Simulation summary

1. MoOCl4* → MoOCl3* + Cl* on Mo-precovered, Si-terminated Mo3Si(110) (17.7 Mo/nm²), surface cell area 1.35 nm²: harmonic transition-state theory on RPBE//rev-vdW-DF2 (remark: may be too fast, as any rise to the separated fragments isn't counted) log10 of the reaction probability per gas-surface collision at 300 °C 0.0
2. the reaction RuCl2(CO)3* → RuCl(CO)3* + Cl* on Ru/Si-terminated CsCl-type RuSi(110) precovered with 5.1 Cl per nm², 0.97 nm² cell: harmonic transition-state theory on rev-vdW-DF2 (remark: this method missed its lab check on clean surfaces' barriers; the surface itself rearranges; the layer rearranges into a higher form than its reference, and a lower one may exist; may be too fast, as any rise to the separated fragments isn't counted) log₁₀ of the reaction probability per gas-surface collision at 300 °C, without blocking by the layer 0.0
3. reaction ScCp3* → Sc(cyclo[CCHCHCHCH])Cp2* + H* on Al/Sc-terminated Al3Sc(111) precovered with 15.3 Al per nm², surface cell area 2.03 nm²: harmonic transition-state theory on rev-vdW-DF2 (remark: this method missed its lab check on clean surfaces' barriers; the barrier may be too high, as the path starts above the reactants' lowest state; the surface itself rearranges; a lower path, on which other bonds change too, may exist; the barrier may be too low, as DFT didn't follow the whole path; may be too fast, as any rise to the separated fragments isn't counted) log10 of the reaction probability per gas-surface collision at 300 °C -2.3
4. elementary step AlH3(N(CH3)3)(ads) → AlH3(ads) + N(CH3)3(ads) on Ir(111) bearing a Cl precoverage of 6.8 nm⁻², surface cell area 1.03 nm²: harmonic transition-state theory on RPBE//rev-vdW-DF2 (remark: only an estimate, as no saddle converged; may be too fast, as any rise to the separated fragments isn't counted) log₁₀ of the reaction probability per gas-surface collision at 300 °C, without blocking by the layer 0.0
5. the reaction HCOOH* → HCO* + OH* on Rh(111) precovered with 1.3 hfac per nm², 1.57 nm² cell, hfac: hexafluoroacetylacetonate: harmonic transition-state theory on RPBE//rev-vdW-DF2 (remark: the barrier may be too high, as the path starts above the reactants' lowest state; any barrier to entering the layer is left out) log₁₀ of the reaction probability per gas-surface collision at 300 °C, without blocking by the layer -11.4
6. reaction Pt(CH3)2(CO)2* → Pt(CH3)(CO)2* + CH3* on Si-terminated PtSi(011) (axes b < a < c) precovered with 5.7 Cl per nm², surface cell area 1.58 nm²: harmonic transition-state theory on optB88-vdW//rev-vdW-DF2 (remark: the same calculation in rev-vdW-DF2 missed its lab check on clean surfaces' barriers; may be too fast, as any rise to the separated fragments isn't counted) log₁₀ of the reaction probability per gas-surface collision at 300 °C, without blocking by the layer -17.5
7. the reaction Al(N(CH3)2)3* → Al(N(CH3)2)2* + N(CH3)2* on Al-terminated θ-CuAl2(001) precovered with 2.2 dmap per nm², 1.83 nm² cell, dmap: 1-dimethylamino-2-propoxide: harmonic transition-state theory on r²SCAN+rVV10//rev-vdW-DF2 (remark: the same calculation in rev-vdW-DF2 missed its lab check on clean surfaces' barriers; the surface itself rearranges; the layer rearranges into a higher form than its reference, and a lower one may exist; any barrier to entering the layer is left out; may be too fast, as any rise to the separated fragments isn't counted) log₁₀ of the reaction probability per gas-surface collision at 300 °C, without blocking by the layer -9.0
8. bond scission SiH2I2* → SiHI2* + H* on the δ-Ni2Si(100) slab (b < a < c) terminated in Ni and precovered with 22.9 Ni per nm², surface cell area 1.05 nm²: harmonic transition-state theory on r²SCAN+rVV10//rev-vdW-DF2 (remark: the same calculation in rev-vdW-DF2 missed its lab check on clean surfaces' barriers; may include the slab's own magnetism; the saddle is mainly another motion than the bond's breaking; further bonds break past the saddle) log10 of the reaction probability per gas-surface collision at 300 °C 0.0
9. surface reaction SiCl4* → SiCl3* + Cl* over Si-terminated CoSi2(111) with a preadsorbed ethylcyclopentadienyl density of 3.4 per nm², surface cell area 1.49 nm²: harmonic transition-state theory on RPBE//rev-vdW-DF2 (remark: the layer has a lower arrangement that the search missed; the barrier may be too low, as DFT didn't follow the whole path; may be too fast, as any rise to the separated fragments isn't counted) log₁₀ of the reaction probability per gas-surface collision at 300 °C, without blocking by the layer -27.3
10. reaction NiCp2* → Ni(Cp)* + (Cp)* on Ni/Si-terminated NiSi(111) precovered with 2.6 H per nm², surface cell area 1.54 nm²: harmonic transition-state theory on RPBE//rev-vdW-DF2 (remark: any barrier to entering the layer is left out; DFT didn't follow the whole path; may be too fast, as any rise to the separated fragments isn't counted) log₁₀ of the reaction probability per gas-surface collision at 300 °C, without blocking by the layer -16.7
11. ligand elimination from Al(CH3CH(CH2)CH3)3* to Al(CH3CH(CH2)CH3)2* + CH3CH(CH2)CH3* on the CH2CHCH2-covered (1.8 per nm²) Al/Ni-terminated (110) face of NiAl, surface cell area 1.64 nm²: harmonic transition-state theory on optB88-vdW//rev-vdW-DF2 (remark: the same calculation in rev-vdW-DF2 missed its lab check on clean surfaces' barriers; the barrier may be too high, as the path starts above the reactants' lowest state; the saddle has no imaginary mode on a rigid slab; the layer rearranges into a higher form than its reference, and a lower one may exist; any barrier to entering the layer is left out; may be too fast, as any rise to the separated fragments isn't counted) log₁₀ of the reaction probability per gas-surface collision at 300 °C, without blocking by the layer 0.0
12. surface reaction HI(a) → H(a) + I(a) over Si-terminated NiSi2(111) precovered by I at 6.9 per nm², surface cell area 1.15 nm²: harmonic transition-state theory on rev-vdW-DF2 (remark: this method missed its lab check on clean surfaces' barriers; any barrier to entering the layer is left out) log₁₀ of the reaction probability per gas-surface collision at 300 °C, without blocking by the layer -3.8
13. elementary reaction SiH2I2* → SiHI2* + H* on Si-terminated WSi2(112) (tetragonal phase) at a preadsorbed Si coverage of 14.5 nm⁻², surface cell area 1.24 nm²: harmonic transition-state theory on rev-vdW-DF2 (remark: this method missed its lab check on clean surfaces' barriers; the surface itself rearranges; the layer rearranges into a lower form than its reference; the search may have missed a lower arrangement of the layer) log10 of the reaction probability per gas-surface collision at 300 °C -0.2
14. reaction Ru(EtCp)(dmpd)* → Ru(cyclo[C(CH2CH3)CCHCHCH])(dmpd)* + H* on Ru(10-15) precovered with 11.8 H per nm², 1.69 nm² cell, dmpd: 2,4-dimethylpentadienyl: harmonic transition-state theory on RPBE//rev-vdW-DF2 (remark: the barrier may be far too high, as the path may not begin at the reactant's lowest pose; may be too fast, as any rise to the separated fragments isn't counted) log₁₀ of the reaction probability per gas-surface collision at 300 °C, without blocking by the layer -17.8
15. the reaction AlH(CH3)2* → Al(CH3)2* + H* on Al/Rh-terminated RhAl(110) precovered with 15.8 Rh per nm², 1.01 nm² cell: harmonic transition-state theory on rev-vdW-DF2 (remark: this method missed its lab check on clean surfaces' barriers) log10 of the reaction probability per gas-surface collision at 300 °C 0.0
16. AlCl3* → AlCl2* + Cl* on Ti-precovered, Al-terminated Al3Ti(110) (17.9 Ti/nm²), surface cell area 1.4 nm²: harmonic transition-state theory on r²SCAN+rVV10//rev-vdW-DF2 (remark: the same calculation in rev-vdW-DF2 missed its lab check on clean surfaces' barriers; the surface itself rearranges; the program warned about an electronic state; may be too fast, as any rise to the separated fragments isn't counted) log10 of the reaction probability per gas-surface collision at 300 °C 0.0
17. decomposition of adsorbed Zn(C2H5)2 to adsorbed Zn(C2H5) and adsorbed C2H5 on Mo(110) with 5.3 preadsorbed I atoms per nm², surface cell area 1.12 nm²: harmonic transition-state theory on RPBE//rev-vdW-DF2 (remark: may be too fast, as any rise to the separated fragments isn't counted) log₁₀ of the reaction probability per gas-surface collision at 300 °C, without blocking by the layer -14.4
18. surface step Al(CH3)2Cl(ads) → Al(CH3)Cl(ads) + CH3(ads) on Al/Co-terminated CoAl(110) with a preadsorbed PF3 coverage of 3.3 nm⁻², surface cell area 0.91 nm²: harmonic transition-state theory on rev-vdW-DF2 (remark: this method missed its lab check on clean surfaces' barriers; may be too fast, as any rise to the separated fragments isn't counted) log₁₀ of the reaction probability per gas-surface collision at 300 °C, without blocking by the layer 0.0
19. dissociation of adsorbed AlH(CH3)2 into adsorbed Al(CH3)2 and H on CH3-precovered Al/Ir-terminated IrAl(110) (7.8 CH3/nm²), surface cell area 1.02 nm²: harmonic transition-state theory on optB88-vdW//rev-vdW-DF2 (remark: the same calculation in rev-vdW-DF2 missed its lab check on clean surfaces' barriers; the surface itself rearranges; the layer rearranges into a higher form than its reference, and a lower one may exist; any barrier to entering the layer is left out) log₁₀ of the reaction probability per gas-surface collision at 300 °C, without blocking by the layer -11.0
20. reaction Co(iPr-amd)2* → Co(CH3CH(CH2)NC(CH3)NCH(CH3)CH3)(iPr-amd)* + H* on Co/Si-terminated CoSi(100) precovered with 3.8 I per nm², 1.56 nm² cell, iPr-amd: N,N'-diisopropylacetamidinate: harmonic transition-state theory on RPBE//rev-vdW-DF2 (remark: the barrier may be too high, as the path starts above the reactants' lowest state; the search may have missed a lower arrangement of the layer; any barrier to entering the layer is left out; may be too fast, as any rise to the separated fragments isn't counted; may be bound too weakly, as this method favours another spin) log₁₀ of the reaction probability per gas-surface collision at 300 °C, without blocking by the layer -26.0
21. SiH3CH3* → SiH2CH3* + H* over Si-terminated TaSi2(10-12) in the presence of 7.9 CH3O per nm², surface cell area 1.53 nm²: harmonic transition-state theory on RPBE//rev-vdW-DF2 (remark: the layer has a lower arrangement that the search missed; the surface itself rearranges; counts from the reactant's rearranged layer; the top may be too high, as its layer is in a higher form than the reactant's; the search may have missed a lower arrangement of the layer; may include a further rebuilding of the surface; the barrier may be far too high, as the top wasn't joined to the reactant; any barrier to entering the layer is left out; no saddle, as the path falls straight to the products) log₁₀ of the reaction probability per gas-surface collision at 300 °C, without blocking by the layer -19.7
22. H elimination from adsorbed SiH3Cl to adsorbed SiH2Cl on Si-terminated IrSi(011) (lattice axes b < a < c) carrying 10.2 F/nm², surface cell area 1.57 nm²: harmonic transition-state theory on RPBE//rev-vdW-DF2 (remark: the layer has a lower arrangement that the search missed; the saddle has no imaginary mode on a rigid slab; the surface itself rearranges; counts from the reactant's rearranged layer; the top may be too high, as its layer is in a higher form than the reactant's; the search may have missed a lower arrangement of the layer; may include a further rebuilding of the surface; any barrier to entering the layer is left out; DFT didn't follow the whole path; may be too fast, as any rise to the separated fragments isn't counted) log₁₀ of the reaction probability per gas-surface collision at 300 °C, without blocking by the layer -10.1
23. Si2H6* → SiH3SiH2* + H* on F-precovered, Si-terminated NbSi2(10-12) (16.3 F/nm²), surface cell area 1.53 nm²: harmonic transition-state theory on r²SCAN+rVV10//rev-vdW-DF2 (remark: the same calculation in rev-vdW-DF2 missed its lab check on clean surfaces' barriers; the layer has a lower arrangement that the search missed; the surface itself rearranges; the layer rearranges into a higher form than its reference, and a lower one may exist; may include a further rebuilding of the surface) log₁₀ of the reaction probability per gas-surface collision at 300 °C, without blocking by the layer -15.5